Simulation summary

[PBEsol] Zn3PrBi2 [P-3m1, #164], +1.2% (0001) biaxial strain: V/N = 22.8 Å³/atom
[HSE06] Ca3ScNSb2 [Immm, #71], uniaxially strained by +1% along [010]: V/N = 24.4 Å³/atom
[PBEsol] RuNi2Pt2Pd [P4mm, #99]: V/N = 13.2 Å³/atom
[HISS] Ta2W3Ru4 [P-3m1]: V/N = 15.4 Å³/atom